When Y3CuZnAg (I4/mmm, no. 139) is calculated with r2SCAN+D3(BJ), the atomic volume is 22.0 Å³ per atom.

We ran rVV10 on ZnGa2SiAs4 (I-42m, no. 121) (remark: doubtful: the gap is so narrow that the bands may be inverted) and found that its conduction-band effective mass is 0.02 m_0.

We ran HISS on the (010) CsTlCu2Cl4 surface (I222, no. 23) (t_film = 11.9 Å) and found that its calculated VBM–CBM gap is 5.00 eV.

We ran MACE-MPA-0 (machine-learned potential) on neutral iron on the zinc site (Fe_Zn) in MnFe2ZnN (P4/mmm, no. 123) (30 atoms per supercell, pure elements as reference) and found that its defect formation energy is 0.59 eV.

We ran HSE12 on a film with its surfaces parallel to the (001) planes of CuSn2 (~12 Å thick) and found that its DOS within ~0.2 eV of EF is 0.360 states/eV per atom.

We ran PBEsol on the (010) SrZnGa surface (Imm2, no. 44) (t_film = 11.3 Å) and found that its surface energy is 0.90 J/m^2.

We ran HSE06+D3(BJ) on titanium at the zirconium position (Ti_Zr) in Hf2Zr2VS10 (C2/m, no. 12) (substitution level 1/4) (remark: doubtful: it includes the strain energy of another functional's geometry) and found that its ΔE_sub is 1.02 eV.

When the (11-20) BaBePH surface (P3m1, no. 156) (t_film = 17.9 Å) is calculated with r2SCAN+D4, the electron affinity is 2.05 eV.